Compound  Space group  System  Functional  Remark  Result
calcium metagermanate perovskite  Pnma  Se-for-O substitution (4-fold site), site fraction 1/24  HLE17  -  calculated max. energy gap near E<sub>F</sub> 1.417 eV; calculated HOMO-LUMO gap 1.417 eV
Hf<sub>4</sub>GeSi  P4/mcc  vanadium-for-Hf substitution, site fraction 1/16  PET-OMat-S (machine-learned potential)  -  substitutional energy 1.1 eV
BaSrNH  Cm  -  PBEsol  -  V/N 20 Å³/atom
TiPdSi (110)  Pnma  4.8 Å thick film  PBEsol  -  surface energy per unit area 2.2 J m⁻²
InGaWO6  P-421m  neutral Ga-on-W antisite, 36-atom cell  PBEsol  doubtful: the moment doesn't fit the electron count, so bands are partly filled on this k-mesh  total magnetization of the cell 2.401 Bohr magnetons; highest spin magnetic moment among all atomic sites 0.413 Bohr magnetons
NbWSe<sub>3</sub>Te  P3m1  Sb-for-Te substitution (site 2 of 2), site fraction 1/6  HSE06  doubtful: it includes the strain energy of another functional's geometry  substitutional energy 1.4 eV
SnWMoS<sub>6</sub>  Cm  atomically thin sheet, number of layers: 1  MACE-MPA-0+D3(BJ) (machine-learned potential)  -  cleavage energy 0.4 J m⁻²
CoRhCu2Al4  Cmm2  -  HSE12s  -  calculated E<sub>gap</sub> 0.0 eV